Simulation summary

formula, space group, case, method, remark, result
"GaN(0001), with three F for every four top Ga atoms", -, "reaction Ga(hfac)2* + F* + Hhfac(g) → Ga(hfac)3* + HF(g) at a top Ga atom (originally bonded to 3 N and 3 F), 1.40 nm² cell", r2SCAN+rVV10, not checked against measurements; a state may be metastable; crowded by its periodic images; the polar slab has an unscreened field, reaction energy of ligand uptake -0.80 eV
amorphous WSi2 with one added Na atom, -, "relaxed from the largest voids, site-averaged", PBEsol on r2SCAN geometries, the same calculation in r2SCAN missed its lab check; a learned potential made the glass; some hops end in hardly any well; other atoms move most in some hops; single hops understate the barrier to diffusion, "migration barrier of the lowest-energy single hop, relative to its starting site 1.87 eV; E_sol at the saddle point of the easiest hop, referenced to bulk Na 2.82 eV"
monoclinic HfO2, P21/c, "Br on O's site, charge 0, spin 1/2, on the O site with 3 Hf at a mean 2.08 Å, about C1 symmetry, nucleus: Hf with 7 O at 2.05 to 2.26 Å, 5.48 Å from the atom with the most spin", PBEsol on HSE06 geometries, -, local spin population from Voronoi analysis 0.007 electrons
θ-Al2O3, C2/m, "substitutional silicon impurity at the aluminum site next to a substitutional gallium impurity at the aluminum site, defect charge -1, C1 point symmetry", HSE06 at r2SCAN's lattice, -, length of the shortest Si–O bond at the defect center 1.649 Å
near-interfacial V_O center in the Al2O3 (amorphous)/β-Ga2O3(-201) stack, -, "5.0 Å into the amorphous Al2O3 from interface 1, at a site bonded to 3 Al, Fermi level at the VBM of β-Ga2O3, against O2 molecules", HISS, one site in one model; a lower structure may be missing; not checked against measurements, E_form(q = +2) -3.87 eV
the gas-phase dissociation AcOnBu → nBu + OAc, -, parent molecule: butyl acetate, CCSD(T)//ωB97X-D3(BJ), not checked against measurements, bond dissociation energy D_0 3.85 eV
second transition state in the aqueous oxidation of the Si-Ge bond of SiF3-Ge(GeH3)3 (a cluster model of SiGe) by peracetic acid, -, "3 further explicit waters, etchant at 1 mol/L, multistep oxidation; at this point: Si-O forms", B3LYP-D4/C-PCM, -, Si–Ge distance to the leaving group 2.391 Å; imaginary-mode frequency ν_i (magnitude) 80 cm⁻¹; Si···O distance for the bond being formed 2.605 Å; attack angle relative to the bond to the leaving group 171 degrees
"Al(C2H5)3 on the C2H5-modified Al3Ta(110) slab (aluminum termination, initial C2H5 surface density 5.0 per nm²)", -, supercell area of 1.4 nm², optB88-vdW//rev-vdW-DF2, the same calculation in rev-vdW-DF2 missed its lab check on clean surfaces; it may split as it lands; an adsorbed state may be short-lived; it binds differently on the clean surface, "E_ads − E_ads(clean surface), positive if weaker 0.60 eV"
a 3-atom Re cluster on monolayer WS2, -, "lowest form found, unreacted with the surface", rev-vdW-DF2, the same calculation in r2SCAN+rVV10 missed its lab check; the intact adatom is only metastable; rests on an intact structure that is metastable against reacting with the surface, energy released per atom when isolated adatoms aggregate into the cluster (positive if exothermic) 2.56 eV; energy cost of splitting off one atom as an isolated adatom 4.10 eV
gas-phase addition of HF to OsO4 to form OsO3(OH)F, -, -, PBE0-D3(BJ)//ωB97X-D3(BJ), not checked against measurements, enthalpy of the singlet transition state relative to the separated reactants at 298 K 82.1 kJ mol⁻¹
adsorbate-free RuO2(110), -, "ordered monolayer of the amine C18H39N (R-NH2 → RNH2*, R = octadecyl), grafting density 3.4 molecules/nm², 2 per simulation cell", BEEF-vdW on rev-vdW-DF2 geometries, not checked against measurements; r2SCAN+rVV10's magnetism here may be an artefact, work function Φ of the uncoated substrate 5.79 eV
cubic RuAl, Pm-3m, "gallium diffusion by exchange with a vacancy, replacing ruthenium, with a ruthenium-site vacancy as its partner", r2SCAN meta-GGA, not checked against measurements; an upper bound; activation energies built on it missed their lab check, "activation energy for migration in three dimensions 2.45 eV; maximum saddle-point energy of the dopant-moving jumps, with the lowest dopant–vacancy pair as zero 2.25 eV"